DFT results

With r2SCAN+U, we obtain for SmTiO₃ [No. 62] a stiffness coefficient c11 of 267 GPa, a stiffness coefficient c12 of 157 GPa, a stiffness coefficient c13 of 160 GPa, a stiffness coefficient c22 of 275 GPa, a stiffness coefficient c23 of 119 GPa and a stiffness coefficient c33 of 280 GPa.
Calculations on Mg₃PtO₂(BO₃)₂ [No. 12] with r2SCAN meta-GGA yield a stiffness coefficient c44 of 53.4 GPa, a stiffness coefficient c55 of 103 GPa, a stiffness coefficient c66 of 46.9 GPa, a stiffness coefficient c15 of -9.8 GPa, a stiffness coefficient c25 of -12.3 GPa and a stiffness coefficient c35 of 15.4 GPa.